compound, space group, theory, bulk modulus B [GPa], experimental value
Tl2SnF6, Fm-3m, PBEsol, 21, -
LaZrSbO6, No. 149, r2SCAN, 137, -
ZnTe, No. 160, r2SCAN, 50, ZnTe (F-43m): bulk modulus = 52 GPa
V3Mn5Co3Zn, No. 156, SevenNet-l3i5 (machine-learned potential), 193, -
AcCuTeO6, P312, SevenNet-l3i5 (machine-learned potential), 116, -
ordered Mg0.25Hg0.75S, No. 215, MACE-MPA-0 (machine-learned potential), 50, -
Pb2BiNbO6, No. 12, r2SCAN, 122, -
ZrTi2WC4, No. 12, SevenNet-l3i5 (machine-learned potential), 256, -
MgAg5, C2/m, r2SCAN, 93, -
ordered In0.4Ga0.6As, No. 44, MACE-MPA-0 (machine-learned potential), 56, -
Hg2SiTe4, No. 121, HSE06, 25, -
Li2ZnSiO4, No. 12, MACE-MPA-0 (machine-learned potential), 85, -